First-principles data

an isolated pair of neutral Se and Xe atoms (lowest electronic state found) was studied in scalar-relativistic r²SCAN, where its highest occupied orbital energy (2.2 Å apart) equals -5.30 eV, its highest occupied orbital energy (2.4 Å apart) equals -5.37 eV, its highest occupied orbital energy (2.6 Å apart) equals -5.45 eV, its highest occupied orbital energy (2.8 Å apart) equals -5.58 eV, its highest occupied orbital energy (3 Å apart) equals -5.66 eV and its highest occupied orbital energy (3.25 Å apart) equals -5.76 eV.
a single gas-phase pair of neutral Au atoms (lowest electronic state identified) was studied in scalar-relativistic r²SCAN, where its highest occupied orbital energy (0.45 Å apart) equals -3.41 eV, its highest occupied orbital energy (0.5 Å apart) equals -3.92 eV, its highest occupied orbital energy (0.6 Å apart) equals -6.00 eV, its highest occupied orbital energy (0.7 Å apart) equals -6.78 eV, its highest occupied orbital energy (0.8 Å apart) equals -6.83 eV and its highest occupied orbital energy (0.9 Å apart) equals -7.07 eV.
the N + Re system (two neutral atoms in free space) (lowest electronic state identified) was studied in scalar-relativistic r²SCAN, where its highest occupied orbital energy (0.2 Å apart) equals -3.72 eV, its highest occupied orbital energy (0.25 Å apart) equals -3.69 eV, its highest occupied orbital energy (0.3 Å apart) equals -3.74 eV, its highest occupied orbital energy (0.35 Å apart) equals -4.11 eV, its highest occupied orbital energy (0.4 Å apart) equals -4.41 eV and its highest occupied orbital energy (0.45 Å apart) equals -4.48 eV.
Within scalar-relativistic r²SCAN, the K + Lu system (two neutral atoms in free space) (lowest electronic state identified) is found to have a highest occupied orbital energy (2.2 Å apart) of -2.42 eV, a highest occupied orbital energy (2.4 Å apart) of -2.46 eV, a highest occupied orbital energy (2.6 Å apart) of -2.40 eV, a highest occupied orbital energy (2.8 Å apart) of -2.31 eV, a highest occupied orbital energy (3 Å apart) of -2.21 eV and a highest occupied orbital energy (3.25 Å apart) of -2.10 eV.